First-principles data

harmonic transition-state theory on optB88-vdW//rev-vdW-DF2 gives decomposition of adsorbed Mo(C6H6)2 to adsorbed Mo(C6H6) and adsorbed C6H6 on Mo(321) with 10.8 preadsorbed H atoms per nm² (lateral cell area: 1.67 nm²) (remark: the same calculation in rev-vdW-DF2 missed its lab check on clean surfaces' barriers; an adsorbate's ring lies on the surface, and has nearly left its metal; no saddle, and the path may rise further; may be too fast, as any rise to the separated fragments isn't counted) a log10 of the forward rate coefficient in s⁻¹ at 200 °C of 9.1, a log10 of the forward rate coefficient in s⁻¹ at 300 °C of 9.8 and a log10 of the forward rate coefficient in s⁻¹ at 400 °C of 10.3.

RPBE at r²SCAN's lattice predicts that a beryllium–scandium defect pair (Be_Si–Sc_Si) in 4H-carborundum (4H polytype, -1 charge state, C1 symmetry) (remark: the structure may be metastable in r2SCAN; the structure changed as it relaxed) has an average Be–C bond length (3 bonds of the defect Be, 96-site supercell, single k-point) of 1.803 angstrom.

RPBE gives a phosphorus–silicon defect pair (P_Ge–Si_Ge) in Ge (germanium) (C3v-symmetric defect of charge +1, computed at the measured unit-cell dimensions) a Si–P bond length at the defect (64-site supercell, single k-point) of 2.338 angstrom.

LAK on r²SCAN geometries gives an O atom (bonded to 2 Ga; 2.94 Å from the defect) at interstitial H (charge +1; as a hydroxyl; nearest metals In at 2.5 Å, In at 2.6 Å, In at 2.7 Å, Ga at 2.8 Å and Ga at 2.8 Å) in amorphous In-Ga-O with In:Ga = 1:1 (remark: such values missed their lab check; a learned potential made the glass; includes a lasting rearrangement of the glass) a ¹⁷O quadrupole coupling C_Q (eQV_zz/h) of -5.23 MHz.